Within DFT-r2SCAN, tetragonal intermetallic Hf2RhAu3 [P4mm, tetragonal] is found to have a minimum Hf–Au interatomic distance of 2.80 Å, a minimum Hf–Rh interatomic distance of 2.80 Å, a minimum Rh–Au interatomic distance of 2.83 Å and a nearest-neighbour Au–Au distance of 2.86 Å. tetragonal intermetallic Cr4Fe5 [I4/mmm, tetragonal] was studied in DFT-r2SCAN, where its nearest-neighbour Cr–Cr distance equals 2.40 Å and its nearest-neighbour Fe–Fe distance equals 2.46 Å. hexagonal intermetallic Hf5CoSn3 [P6_3/mcm, hexagonal] was studied in DFT-r2SCAN, where its minimum Hf–Co interatomic distance equals 2.58 Å, its nearest-neighbour Hf–Hf distance equals 2.88 Å and its minimum Hf–Sn interatomic distance equals 2.97 Å. Within DFT-r2SCAN, monoclinic intermetallic Sc8AgGa2 [C2/m, monoclinic] is found to have a minimum Sc–Ga interatomic distance of 2.79 Å and a minimum Sc–Ag interatomic distance of 2.83 Å. Within r2SCAN+U, trigonal cadmium cobalt fluoride (CdCo2F6) [P-31m, trigonal] is found to have a minimum Co–F interatomic distance of 2.04 Å and a minimum Cd–F interatomic distance of 2.24 Å. Within DFT-r2SCAN, monoclinic barium nickel nitride (BaNiN3) [C2/m, monoclinic] is found to have a nearest-neighbour N–N distance of 1.15 Å, a minimum Ni–N interatomic distance of 1.68 Å and a minimum Ba–N interatomic distance of 2.64 Å. triclinic K2Mn(SeO4)2·2H2O [P-1, triclinic] was studied in r2SCAN+U, where its minimum H–O interatomic distance equals 0.98 Å, its minimum Se–O interatomic distance equals 1.63 Å, its minimum Mn–O interatomic distance equals 2.16 Å and its minimum K–O interatomic distance equals 2.75 Å. Within DFT-r2SCAN, tetragonal cesium palladium fluoride (Cs3PdF6) [P4/mnc, tetragonal] is found to have a minimum Pd–F interatomic distance of 1.96 Å and a minimum Cs–F interatomic distance of 2.86 Å. Within r2SCAN+rVV10, triclinic C8H7O9Tb [P-1, triclinic] is found to have a minimum H–O interatomic distance of 0.98 Å, a minimum H–C interatomic distance of 1.09 Å, a minimum C–O interatomic distance of 1.23 Å and a minimum Tb–O interatomic distance of 2.28 Å. monoclinic Co2P3O10 [P2_1/m, monoclinic] was studied in r2SCAN+U, where its minimum P–O interatomic distance equals 1.48 Å and its minimum Co–O interatomic distance equals 1.96 Å. Within DFT-r2SCAN, hexagonal sodium iridium boride (NaIr3B2) [P6/mmm, hexagonal] is found to have a minimum Ir–B interatomic distance of 2.16 Å and a nearest-neighbour Na–Na distance of 2.85 Å. tetragonal intermetallic Ta4Fe3Ru [P4/mmm, tetragonal] was studied in DFT-r2SCAN, where its minimum Ta–Fe interatomic distance equals 2.66 Å and its minimum Ta–Ru interatomic distance equals 2.70 Å. monoclinic barium copper osmium oxide (BaCuOsO6) [C2, monoclinic] was studied in DFT-r2SCAN, where its minimum Os–O interatomic distance equals 1.79 Å, its minimum Cu–O interatomic distance equals 1.88 Å and its minimum Ba–O interatomic distance equals 2.65 Å. Within r2SCAN+rVV10, Rb2ZrTe3 [P21/c] is found to have a minimum Zr–Te interatomic distance of 2.83 Å and a minimum Rb–Te interatomic distance of 3.50 Å. Within DFT-r2SCAN, orthorhombic intermetallic TiMn5Co6 [Immm, orthorhombic] is found to have a minimum Mn–Co interatomic distance of 2.47 Å and a minimum Ti–Co interatomic distance of 2.49 Å. monoclinic calcium silver bismuth telluride (CaAgBiTe3) [P2_1/m, monoclinic] was studied in r2SCAN+rVV10, where its nearest-neighbour Ag–Ag distance equals 2.84 Å, its minimum Ag–Te interatomic distance equals 2.89 Å, its minimum Bi–Te interatomic distance equals 3.09 Å and its minimum Ca–Te interatomic distance equals 3.24 Å. Within DFT-r2SCAN, hexagonal titanium vanadium silicide (Ti3V2Si3) [P6_3/mcm, hexagonal] is found to have a nearest-neighbour V–V distance of 2.46 Å and a minimum Ti–Si interatomic distance of 2.55 Å. C16H22N2O5 [P1] was studied in r2SCAN+rVV10, where its minimum H–N interatomic distance equals 1.02 Å, its minimum C–H interatomic distance equals 1.08 Å, its minimum C–O interatomic distance equals 1.21 Å and its nearest-neighbour C–C distance equals 1.39 Å. Tl4PuO5 [I4/m] was studied in r2SCAN+U, where its minimum Pu–O interatomic distance equals 2.01 Å and its minimum Tl–O interatomic distance equals 2.55 Å. Ni6PdPt3 [P21/m] was studied in DFT-r2SCAN, where its minimum Ni–Pt interatomic distance equals 2.51 Å, its nearest-neighbour Ni–Ni distance equals 2.54 Å and its minimum Ni–Pd interatomic distance equals 2.57 Å. Within DFT-r2SCAN, Ag3Zn [P4/mmm] is found to have a minimum Ag–Zn interatomic distance of 2.74 Å and a nearest-neighbour Ag–Ag distance of 2.91 Å. Within DFT-r2SCAN, trigonal lanthanum yttrium copper germanide (LaYCu2Ge2) [P-3m1, trigonal] is found to have a minimum Cu–Ge interatomic distance of 2.45 Å, a minimum Y–Cu interatomic distance of 3.03 Å and a minimum La–Ge interatomic distance of 3.21 Å. Within DFT-r2SCAN, Pd5AgAu12 [C2/m] is found to have a nearest-neighbour Au–Au distance of 2.82 Å, a minimum Pd–Au interatomic distance of 2.85 Å and a minimum Ag–Au interatomic distance of 2.86 Å. Within DFT-r2SCAN, Sr3Ir4Sn13 [Pm-3n] is found to have a minimum Ir–Sn interatomic distance of 2.69 Å, a nearest-neighbour Sn–Sn distance of 3.01 Å and a minimum Sr–Sn interatomic distance of 3.47 Å. Within r2SCAN+rVV10, rhombohedral sodium promethium indium iodide (NaPmIn2I6) [R3, rhombohedral] is found to have a minimum Pm–I interatomic distance of 3.07 Å, a minimum Na–I interatomic distance of 3.12 Å and a minimum In–I interatomic distance of 3.46 Å. Within DFT-r2SCAN, tetragonal intermetallic NiRh3Ir12 [P4/mmm, tetragonal] is found to have a nearest-neighbour Ir–Ir distance of 2.68 Å, a minimum Ni–Ir interatomic distance of 2.68 Å and a minimum Rh–Ir interatomic distance of 2.70 Å. triclinic Zr2ON2 [P1, triclinic] was studied in DFT-r2SCAN, where its minimum Zr–N interatomic distance equals 2.08 Å and its minimum Zr–O interatomic distance equals 2.13 Å. Within DFT-r2SCAN, orthorhombic intermetallic Ti6Fe5Pt [Cmmm, orthorhombic] is found to have a minimum Ti–Fe interatomic distance of 2.56 Å and a minimum Ti–Pt interatomic distance of 2.66 Å. tetragonal strontium yttrium sulfide (SrY2S4) [I-42d, tetragonal] was studied in DFT-r2SCAN, where its minimum Y–S interatomic distance equals 2.74 Å and its minimum Sr–S interatomic distance equals 2.90 Å. Within r2SCAN+rVV10, tetragonal lithium gallium aluminum telluride (LiGa4AlTe8) [P-42m, tetragonal] is found to have a minimum Ga–Te interatomic distance of 2.60 Å, a minimum Al–Te interatomic distance of 2.64 Å and a minimum Li–Te interatomic distance of 2.70 Å. monoclinic Ru(Se2O5)(SeO4) [Cc, monoclinic] was studied in DFT-r2SCAN, where its minimum Se–O interatomic distance equals 1.59 Å and its minimum Ru–O interatomic distance equals 1.93 Å. Within DFT-r2SCAN, orthorhombic PbCu3TeO7 [Pnma, orthorhombic] is found to have a minimum Cu–O interatomic distance of 1.87 Å, a minimum Te–O interatomic distance of 1.88 Å and a minimum Pb–O interatomic distance of 2.43 Å.